First-principles data

formula & space group & method & result \\
\hline
La₆Sb₂AsSe₃ & #12 & r²SCAN+rVV10 & interband imaginary permittivity ε″ at 0.5 eV 10; interband imaginary permittivity ε″ at 0.75 eV 2.7; interband imaginary permittivity ε″ at 1 eV 1.2; interband imaginary permittivity ε″ at 1.25 eV 0.74; interband imaginary permittivity ε″ at 1.5 eV 0.67; interband imaginary permittivity ε″ at 2 eV 4.2 \\
Ca₆Ag₅Sb & #71 & r²SCAN & interband imaginary permittivity ε″ at 3 eV 5.6; interband imaginary permittivity ε″ at 5 eV 3.9 \\
ScAuAl & #189 & r²SCAN & interband imaginary permittivity ε″ at 3 eV 12; interband imaginary permittivity ε″ at 5 eV 6.6 \\
Hf₄NbRh₃ & #47 & r²SCAN & interband imaginary permittivity ε″ at 0.5 eV 74; interband imaginary permittivity ε″ at 0.75 eV 54; interband imaginary permittivity ε″ at 1 eV 48; interband imaginary permittivity ε″ at 1.25 eV 35; interband imaginary permittivity ε″ at 1.5 eV 28; interband imaginary permittivity ε″ at 2 eV 19 \\
Hf2VIr3 & R-3m & r²SCAN & interband imaginary permittivity ε″ at 3 eV 21; interband imaginary permittivity ε″ at 5 eV 11 \\
VAu7 & Fm-3m & r²SCAN & interband imaginary permittivity ε″ at 0.5 eV 131; interband imaginary permittivity ε″ at 0.75 eV 51; interband imaginary permittivity ε″ at 1 eV 34; interband imaginary permittivity ε″ at 1.25 eV 65; interband imaginary permittivity ε″ at 1.5 eV 36; interband imaginary permittivity ε″ at 2 eV 11 \\
AgZn6Ga12 & R-3 & r²SCAN & interband imaginary permittivity ε″ at 0.5 eV 180; interband imaginary permittivity ε″ at 0.75 eV 135; interband imaginary permittivity ε″ at 1 eV 96; interband imaginary permittivity ε″ at 1.25 eV 74; interband imaginary permittivity ε″ at 1.5 eV 55; interband imaginary permittivity ε″ at 2 eV 30 \\
CaYPd₄Al₂ & #187 & r²SCAN & interband imaginary permittivity ε″ at 3 eV 7.9; interband imaginary permittivity ε″ at 5 eV 4.2 \\
Ca₃Ag₄Bi₄ & #71 & r²SCAN+rVV10 & interband imaginary permittivity ε″ at 3 eV 22; interband imaginary permittivity ε″ at 5 eV 5.3 \\
ZrPoS & #156 & r²SCAN+rVV10 & interband imaginary permittivity ε″ at 0.5 eV 2.7; interband imaginary permittivity ε″ at 0.75 eV 13; interband imaginary permittivity ε″ at 1 eV 16; interband imaginary permittivity ε″ at 1.25 eV 31; interband imaginary permittivity ε″ at 1.5 eV 16; interband imaginary permittivity ε″ at 2 eV 6.5 \\
Hf₄Ru₃Pd & #47 & r²SCAN & interband imaginary permittivity ε″ at 3 eV 13; interband imaginary permittivity ε″ at 5 eV 13 \\
PbTa₃S₆ & #193 & r²SCAN & interband imaginary permittivity ε″ at 3 eV 6.9; interband imaginary permittivity ε″ at 5 eV 10 \\
YHf₄Ru₅ & #123 & r²SCAN & interband imaginary permittivity ε″ at 0.5 eV 24; interband imaginary permittivity ε″ at 0.75 eV 19; interband imaginary permittivity ε″ at 1 eV 20; interband imaginary permittivity ε″ at 1.25 eV 22; interband imaginary permittivity ε″ at 1.5 eV 25; interband imaginary permittivity ε″ at 2 eV 23 \\
C₈H₄Cl₂S₈ & #12 & r²SCAN+rVV10 & interband imaginary permittivity ε″ at 3 eV 1.4; interband imaginary permittivity ε″ at 5 eV 4.1 \\
CaMg2Rh2 & P4/mbm & r²SCAN & interband imaginary permittivity ε″ at 0.5 eV 46; interband imaginary permittivity ε″ at 0.75 eV 47; interband imaginary permittivity ε″ at 1 eV 37; interband imaginary permittivity ε″ at 1.25 eV 27; interband imaginary permittivity ε″ at 1.5 eV 19; interband imaginary permittivity ε″ at 2 eV 15 \\
Ca₂Zn₄InAl₃ & #115 & r²SCAN & interband imaginary permittivity ε″ at 3 eV 21; interband imaginary permittivity ε″ at 5 eV 4.7 \\
Ca₈Rh₃Pd₂ & #65 & r²SCAN & interband imaginary permittivity ε″ at 0.5 eV 43; interband imaginary permittivity ε″ at 0.75 eV 39; interband imaginary permittivity ε″ at 1 eV 31; interband imaginary permittivity ε″ at 1.25 eV 24; interband imaginary permittivity ε″ at 1.5 eV 20; interband imaginary permittivity ε″ at 2 eV 12 \\
LaScNi₄ & #216 & r²SCAN & interband imaginary permittivity ε″ at 0.5 eV 87; interband imaginary permittivity ε″ at 0.75 eV 72; interband imaginary permittivity ε″ at 1 eV 59; interband imaginary permittivity ε″ at 1.25 eV 40; interband imaginary permittivity ε″ at 1.5 eV 29; interband imaginary permittivity ε″ at 2 eV 31 \\
SrRh₂H₇ & #65 & r²SCAN & interband imaginary permittivity ε″ at 3 eV 4.2; interband imaginary permittivity ε″ at 5 eV 3.2 \\
LaIr₄Ge₆ & #121 & r²SCAN & interband imaginary permittivity ε″ at 0.5 eV 21; interband imaginary permittivity ε″ at 0.75 eV 12; interband imaginary permittivity ε″ at 1 eV 9.1; interband imaginary permittivity ε″ at 1.25 eV 9.8; interband imaginary permittivity ε″ at 1.5 eV 9.1; interband imaginary permittivity ε″ at 2 eV 11 \\
Sr3Zn2Ga4 & C2/m & r²SCAN & interband imaginary permittivity ε″ at 3 eV 8.9; interband imaginary permittivity ε″ at 5 eV 5.6 \\
HgBiAs & #63 & r²SCAN+rVV10 & interband imaginary permittivity ε″ at 3 eV 8.5; interband imaginary permittivity ε″ at 5 eV 2.5 \\
NbRh₂Au & #123 & r²SCAN & interband imaginary permittivity ε″ at 3 eV 32; interband imaginary permittivity ε″ at 5 eV 6.7 \\
La₃NiAl₅ & #189 & r²SCAN & interband imaginary permittivity ε″ at 3 eV 14; interband imaginary permittivity ε″ at 5 eV 7.7 \\
SmNiGa2 & Cmmm & r²SCAN & interband imaginary permittivity ε″ at 3 eV 8.6; interband imaginary permittivity ε″ at 5 eV 9.5 \\
CaAu₂GaSn & #129 & r²SCAN & interband imaginary permittivity ε″ at 0.5 eV 48; interband imaginary permittivity ε″ at 0.75 eV 32; interband imaginary permittivity ε″ at 1 eV 39; interband imaginary permittivity ε″ at 1.25 eV 33; interband imaginary permittivity ε″ at 1.5 eV 22; interband imaginary permittivity ε″ at 2 eV 14 \\
Mg₂Pd₄AuBi & #166 & r²SCAN & interband imaginary permittivity ε″ at 3 eV 9.7; interband imaginary permittivity ε″ at 5 eV 6.6 \\
Sb₂AsTe & #166 & r²SCAN+rVV10 & interband imaginary permittivity ε″ at 0.5 eV 103; interband imaginary permittivity ε″ at 0.75 eV 85; interband imaginary permittivity ε″ at 1 eV 59; interband imaginary permittivity ε″ at 1.25 eV 33; interband imaginary permittivity ε″ at 1.5 eV 20; interband imaginary permittivity ε″ at 2 eV 11 \\
Ba₂GaAsP & #59 & r²SCAN+rVV10 & interband imaginary permittivity ε″ at 3 eV 7.4; interband imaginary permittivity ε″ at 5 eV 7.0 \\
BaSr₂Zn₄ & #71 & r²SCAN & interband imaginary permittivity ε″ at 0.5 eV 68; interband imaginary permittivity ε″ at 0.75 eV 60; interband imaginary permittivity ε″ at 1 eV 35; interband imaginary permittivity ε″ at 1.25 eV 22; interband imaginary permittivity ε″ at 1.5 eV 17; interband imaginary permittivity ε″ at 2 eV 7.6 \\
Ga₄Al₂Bi & #12 & r²SCAN & interband imaginary permittivity ε″ at 0.5 eV 173; interband imaginary permittivity ε″ at 0.75 eV 134; interband imaginary permittivity ε″ at 1 eV 105; interband imaginary permittivity ε″ at 1.25 eV 73; interband imaginary permittivity ε″ at 1.5 eV 54; interband imaginary permittivity ε″ at 2 eV 27 \\
Ba₃Ag₃In₈ & #71 & r²SCAN & interband imaginary permittivity ε″ at 3 eV 12; interband imaginary permittivity ε″ at 5 eV 4.0 \\